{"formula": "cubic HfO3Sr", "experiment": "band gap 6.1 eV (cubic perovskite)", "xc": "GW (G0W0 from PBE)", "calculated E_gap [eV]": 5.5}